Simulation summary

We ran r2SCAN+rVV10 on C18H16BrFO2 in P1 and found that its formation energy is -0.15 eV atom⁻¹. We ran r2SCAN on Li2Se4SiZn in Pc and found that its formation energy is -0.99 eV atom⁻¹. We ran r2SCAN on K6CuF12 in R-3 and found that its formation energy is -2.28 eV atom⁻¹. When Fe5Pt3 in C2/m is calculated with r2SCAN, the formation energy is -0.23 eV atom⁻¹.